First-principles data

PdZrWS6 (space group Cm), chlorine atom occupying a sulfur lattice site (site 3 of 6), site fraction 1/18
functional: GGA-PBE
remark: doubtful: it includes the strain energy of another functional's geometry
energy of substitution: -0.80 eV

MgCd3S4 (space group P21/m), (010) surface, 7.6 Å film
functional: GGA-PBEsol
VBM depth below vacuum: 5.19 eV

CdZnO2 (space group P3m1), -2.4% biaxial strain in the (0001) plane, indexed on the ordered cell
functional: WC
calculated highest occupied to lowest unoccupied eigenvalue gap: 0.000 eV

CdPtF6 (space group R-3), neutral cadmium on the platinum site, 32-atom supercell, referenced to the pure elements
functional: GGA-PBEsol
formation enthalpy: 0.69 eV